DFT results

Calculations on the F6 Mg1 Mn2(0001) surface (space group R-3, no. 148) (20.3 Å thick) with HSE12 yield a largest spin moment on one atom of 4.465 μB.
With r2SCAN+D3(BJ), we obtain for a neutral Pt-on-Se antisite (site 3 of 6) in Pt4 S4 Se6 Ti1 (space group P3m1, no. 156) (calculated in a cell of 45 atoms) a density of states within about 0.4 eV of the Fermi level of 0.181 states/eV per atom.
With r2SCAN meta-GGA, we obtain for the Cu4 Hf3 Si2(10-10) surface (space group P-62m, no. 189) (5.4 Å thick) a mean distance to the nearest neighbour of 2.482 Å, a distance between the film's outermost nuclei of 4.218 Å and a shortest distance between two atoms of 2.437 Å.
With HSE06 hybrid DFT, we obtain for ordered RbAlSe1.5S0.5 (space group P1, no. 1) a density of 3.203 g/cm³, a mean distance to the nearest neighbour of 2.627 Å, a lattice constant a of 5.964 Å, a lattice constant b of 7.184 Å, a lattice constant c of 7.185 Å and a mean distance from S to its 2 nearest neighbours of 2.249 Å.
Calculations on MnRuBi2P2 (space group Pm) with SCAN yield a density of states within about 0.4 eV of the Fermi level of 0.373 states/eV per atom, a spin polarisation near the Fermi level of -1.70 % and a largest spin moment on one atom of 3.366 μB.
With r2SCAN meta-GGA, we obtain for Cd1 Mg5 Se6 (space group C2/m, no. 12) (remark: doubtful: a label or description may not fit the structure that was computed) an energy of mixing from CdSe and MgSe in the P3121 structure of 12.56 meV/atom.
Calculations on Sb on the As site in As1 Cu3 Se4 (space group P-43m, no. 215) (1 in every 8 substituted) with optB88-vdW yield a density of states within about 0.4 eV of the Fermi level of 0.450 states/eV per atom.
With r2SCAN meta-GGA, we obtain for the Se3 Ti2(010) surface (space group P21/m, no. 11) (5.3 Å thick) an ionization potential of 4.94 eV.